KGdO2 (R-3m): calculated and measured properties

Lattice constant c: experiment: 18.62 Å (α-NaFeO2 type, X-ray powder diffraction) | calculated: GGA-PBEsol 18.5 Å
Density: experiment: 5.73 g/cm³ (α-NaFeO2 type, X-ray density) | calculated: HSE 5.67 g/cm³; r²SCAN 5.7 g/cm³; GGA-PBEsol 5.807 g/cm³; GGA-PBE 5.57 g/cm³; r2SCAN+rVV10 5.78 g/cm³
Lattice constant a: experiment: 3.51 Å (α-NaFeO2 type, X-ray powder diffraction) | calculated: GGA-PBEsol 3.497 Å